Hg4TeSe3 [P-43m] was studied in DFT (PBEsol), where its bulk modulus K equals 49 GPa.

GeSiC2 [R3m] was studied in DFT (PBEsol) (remark: without LO-TO splitting), where its highest-frequency Γ mode without LO–TO splitting equals 932 cm⁻¹.

Within DFT (PBEsol), MgZnO2 [P4/mmm] is found to have a second-order elastic constant C13 of 121.8 GPa, a second-order elastic constant C33 of 280.3 GPa, a second-order elastic constant C44 of 111.3 GPa, a Voigt-Reuss-Hill Poisson ratio ν_VRH of 0.266, a longitudinal sound velocity vl (polycrystalline) of 7.548 km s⁻¹ and a polycrystalline transverse sound velocity of 4.259 km s⁻¹.

rock-salt SrSe (under an applied pressure of 4 GPa) was studied in PBE0, where its computed min. direct gap equals 4.615 eV. When SrSe (NaCl type, Fm-3m) at ambient pressure is measured, the smallest direct gap is 4.47 eV (single crystal, 2 K, direct gap at X point).

Within r2SCAN meta-GGA, Zr2InN MAX phase is found to have an average DOS within approximately ±0.2 eV of the Fermi level of 0.403 states/eV per atom.

InBN2 [P-4m2] (biaxial ε∥ = -1%, (001) plane) was studied in PET-OMat-S (machine-learned potential) (remark: doubtful), where its average lattice thermal conductivity at 300 K equals 30.71 W/mK, its phonon thermal conductivity κph in the plane normal to c at 300 K equals 33.07 W/mK, its lattice contribution to the c-axis thermal conductivity at 300 K equals 25.99 W/mK and its κl,avg (300 K, no isotope scattering) equals 30.93 W/mK.

Within PBE+D3(BJ), zinc-blende GaSb [F-43m] (at 8 GPa) is found to have a computed min. direct gap of 0.878 eV. Experimentally, GaSb (sphalerite, F-43m) at ambient pressure has a band gap of 0.72 eV (at Γ).

ZnSe (biaxial ε∥ = -1%, (111) plane) was studied in Stillinger-Weber (force field), where its elastic strain energy equals 1.551 meV per atom and its ⟨σ∥⟩ (tension positive) equals -1.097 GPa.

Within PET-OMAD-S (machine-learned potential), B11 TiAg [P4/nmm] (remark: without LO-TO splitting) is found to have a highest-frequency Γ mode without LO–TO splitting of 287 cm⁻¹.

InAlN2 [P3m1] was studied in DFT (PBEsol), where its atomic volume equals 13 Å^3/atom.

Lu2InN3 [P-3m1] was studied in PET-MAD-S 1.6 (machine-learned potential), where its bulk modulus K equals 175 GPa.

Within PET-OMAD-S (machine-learned potential), alpha-MoB2 [P6/mmm] (at 15 GPa) (remark: without LO-TO splitting) is found to have a highest-frequency Γ mode without LO–TO splitting of 914 cm⁻¹.

TaNbP2 [Pc] was studied in PET-OMAD-S (machine-learned potential), where its enthalpy of formation equals -1.1 eV per atom.

WC-type MoC (under an applied pressure of 2.5 GPa) was studied in DFT (PBEsol) (remark: without LO-TO splitting), where its highest-frequency Γ mode without LO–TO splitting equals 615 cm⁻¹.

CoNiSn2 [P4/mmm] was studied in DFT (PBEsol), where its bulk modulus K equals 137 GPa.

SrAlSiH [P3m1] was studied in DFT (PBE), where its atomic volume equals 19 Å^3/atom.